Simulation summary

| Crystal | Space group | Case | Functional | Remark | Result |
|---|---|---|---|---|---|
| the reaction CH2NCH* → CH2* + HCN* on Ni/Si-terminated NiSi(010) (axes b < a < c) | - | - | optB88-vdW//rev-vdW-DF2 | the same calculation in rev-vdW-DF2 missed its lab check | ETS − EIS, with the adsorbed reactant as initial state 1.20 eV |
| amorphous SiO2 surface bearing 4.1 OH per square nanometre | - | etch step (*O)SiF3 + HF(g) → *OH + SiF4(g) (HF breaking the last Si-O back bond, with a neighbouring group of the surface as the proton's relay; once the site has reacted with 1 HF), site with one Si atom initially bonded to three F (1.56, 1.57, 1.57 Å) and one O (1.59 Å), 1.45 nm² surface cell | HSE06-D3(BJ)//r²SCAN+rVV10 | r2SCAN+rVV10 missed its lab check on barriers; a higher saddle may lie on the way; a lower path may exist; one patch of a glass that a learned potential made; one site of one small amorphous model; the saddle covers only a later part of the step; the saddle covers only part of the step; the surface is metastable, as it has a lower form | activation energy of the reverse reaction, measured from the adsorbed products 2.07 eV |
| β-Ga2O3 | C2/m | nitrogen substituting for oxygen, O site surrounded by 3 Ga atoms averaging 1.91 Å away, m_tot(q = +2) = 1 μB, m_tot(q = +1) = 0 μB, q = +1 not in its ground-state configuration | HISS | the host also self-traps holes; such values missed their lab check | vertical emission energy for recombination of a valence band hole with the defect in charge state +1 0.75 eV; vertical optical ionization energy, hole to the valence band, initial charge state +2 4.55 eV |
| HfO4Zr | Pc | hafnium vacancy neighboring an oxygen vacancy, polar orthorhombic phase, Hf and Zr in alternate (001) planes, charge -1, spin 1/2, on the O site with 2 Hf and 1 Zr at a mean 2.11 Å, about C1 symmetry, nucleus: Zr with 7 O at 2.04 to 2.29 Å, 2.1 Å from the atom with the most spin | HSE06 hybrid DFT | this charge is never the stable one | quadrupole interaction constant eQV_zz/h for zirconium-91 -25.5 MHz; electric field gradient asymmetry parameter 0.43; Voronoi spin population of the atom -0.015 electrons; s contribution to the site's PAW-sphere spin magnetisation -0.003 electrons; l = 1 component of the spin population in the atom's PAW sphere -0.001 electrons; d-orbital spin population in the atom's PAW sphere -0.012 electrons |
| Ru2Si | Pnma | Si vacancy | r²SCAN + transition-state theory with r²SCAN vibrations | this method missed its lab check on diffusion in compounds; its lowest form is Ru vacancy plus Ru on Si's site | log10 of the defect diffusion coefficient along the c axis in cm²/s at 300 °C -24.9 |
| the transition state for diffusion of H into the Si-terminated C54-TiSi2(111) surface | - | axes a < b < c, the most weakly bound atom of an adsorbed layer of 10.3 H atoms/nm² (7 per cell), with the others left on the surface, between its most stable site up to 2.15 Å deep and that 2.15 to 4.3 Å deep | rev-vdW-DF2 | the clean surface is partly reconstructed; the layer reconstructs the surface, and other reconstructions may be lower | lower frequency of the two H modes orthogonal to the reaction coordinate in a rigid host 1145 1/cm; ν⊥(H) (higher of two modes perpendicular to the path, fixed host) 1772 1/cm |
| acac* + O* → CH3C(O)CHC(CH2)O* + OH* on the Rh(111) surface | - | acac: acetylacetonate | harmonic transition-state theory on rev-vdW-DF2 | this method missed its lab check on barriers | lg(kf/s⁻¹) at 200 °C, site-normalised, unit coverages 3.2; lg(kf/s⁻¹) at 300 °C, site-normalised, unit coverages 5.0; lg(kf/s⁻¹) at 400 °C, site-normalised, unit coverages 6.3; log10(k_rev/s⁻¹) at 300 °C, per site at unit coverages 4.2 |
| the aqueous cleavage of the Si-O bond of Si(OH)2(O⁻)-OSiH3 (a cluster model of SiO2 in an alkali) by H3PO4 | - | 3 further explicit waters, etchant at 1 mol/L, associative path | r²SCAN-D4/SMD//B3LYP-D4 | this method missed its lab check | Gibbs free energy of the reactant complex relative to the separated reactants at 25 °C -70.3 kJ mol⁻¹; activation free energy from the separated reactants to the first transition state (Si–O bond formation) at 25 °C -31.4 kJ mol⁻¹; G(adduct intermediate) − G(separated reactants) at 25 °C -30.7 kJ mol⁻¹; free-energy change from the separated reactants to the second transition state (Si–O bond scission accompanied by hydrogen transfer) at 25 °C -6.7 kJ mol⁻¹; relative Gibbs energy of the post-reaction complex (25 °C, separated reactants as zero) -55.6 kJ mol⁻¹ |
| the reaction cyclo[CH(O)CHCHCHCH]* → (Cp)* + O* on Ru(10-15) | - | - | rev-vdW-DF2 | - | d(O–C) at the transition state for the bond being cleaved 1.80 Å; magnitude of the imaginary vibrational wavenumber at the saddle point, slab kept rigid 358 1/cm; net Bader charge of the adsorbate at the transition state -0.92 e; zero-point energy correction to the forward activation energy -0.04 eV |
| ZrO2 in the tetragonal P42/nmc structure with Gd replacing 6.25% of the cations, charge-balanced by vacancies on 1.56% of the O sites | - | epitaxial constraint: polar phase (001), biaxial strain -1%, orientation of lowest energy for this phase, 1 SQS, Zr30Gd2O63 | HSE06 on r²SCAN+rVV10 geometries | not checked against measurements; 4f levels left out | theoretical Eg (counting any defect levels) 5.66 eV |
| a stack of MoSe2, WSe2 and WSe2 (bottom to top) in AbA BaB AbA stacking | - | sites lettered from the bottom, anions in capitals, strained to a common lattice | r²SCAN+rVV10 | not checked against measurements | interlayer charge transfer (electrons moving from layer 1 up to layer 2) -1.14 ×10¹² cm⁻²; interlayer charge transfer (electrons moving from layer 2 up to layer 3) 0.08 ×10¹² cm⁻² |
| β-Si3N4(0001) with 6.0 OH and 6.0 NH per nm², carrying the product of O-H* + MoCl5 → O-MoCl4* + HCl | - | H2 adsorbed, in-plane cell area 1.50 nm², pressure of the gas 10 Pa | transition-state theory on r²SCAN+rVV10 | not checked against measurements; the precursor's own reaction is doubtful; the slab has a lower form | log10 θeq of the intact molecule at 250 °C, neglecting reactions -7.0 |
| gas-phase ion-pair formation e⁻ + Hf(OEt) → Hf⁺ + OEt⁻ + e⁻ | - | - | B2GP-PLYP-D3(BJ)//ωB97X-D3(BJ) | not checked against measurements; an atom's spin-orbit lowering may be too small | 0 K thermochemical threshold energy 10.19 eV |
| SiH2I2 adsorbed on silicon (100)-(2×1) terminated with one Cl per dimer atom | - | non-dissociative adsorption, θ = 0.85 nm⁻² | r²SCAN+rVV10 | at best metastable, as a reacted form is lower in r2SCAN+rVV10 | surface deformation energy 0.00 eV; molecular deformation energy on adsorption 0.00 eV; adsorbate-surface interaction energy E_int at the adsorbed geometry -0.33 eV; nonlocal correlation contribution to the adsorption energy (dispersion) -0.24 eV; change in zero-point vibrational energy on adsorption 0.01 eV; maximum adsorbate vibrational wavenumber (harmonic approximation) 2262 1/cm |
| bare TiC(100) | - | reaction SiMe3(NMe2) → C5H14NSi* + H* (by C-H scission; SiMe3(NMe2) = (dimethylamino)trimethylsilane), 1.21 nm² cell | rev-vdW-DF2//r²SCAN+rVV10 | not checked against measurements | final-state energy with products adsorbed, relative to reactants at infinite separation 0.01 eV |
| the gas-phase reaction TaCl4(OH) → TaCl3(OH) + Cl | - | - | a collision-limit estimate on r²SCAN-D4//PBE0-D3(BJ) | not checked against measurements | log10 of an upper bound on the high-pressure rate constant in s⁻¹ at 200 °C -24.8; log10 of an upper bound on the high-pressure rate constant in s⁻¹ at 300 °C -17.5; log10 of an upper bound on the high-pressure rate constant in s⁻¹ at 400 °C -12.3 |